Computed values

1. HfZrO4 (HZO) (space group Pc), Sc–Sc defect pair (Sc_Hf–Sc_Hf), polar orthorhombic phase, Hf and Zr in alternate (001) planes, charge -1, spin 1/2, about C1 symmetry, nucleus: Sc with 7 O at 2.11 to 2.31 Å, part of the defect, 2.15 Å from the atom with the most spin: HSE06 hybrid DFT (remark: not checked against measurements; this charge is never the stable one; the sign means little, as η is near 1) e²qQ/h of ⁴⁵Sc -8.88 MHz, EFG asymmetry parameter η 0.95
2. orthorhombic HfO2 (hafnia) (space group Pca21), Sc–Zr defect pair (Sc_Hf–Zr_Hf), charge 0, spin 1/2, about C1 symmetry, nucleus: Sc with 7 O at 2.11 to 2.30 Å, part of the defect, 2.16 Å from the atom with the most spin: PBEsol on HSE06 geometries (remark: not checked against measurements; the electron may be partly the host's own) e²qQ/h of ⁴⁵Sc 7.53 MHz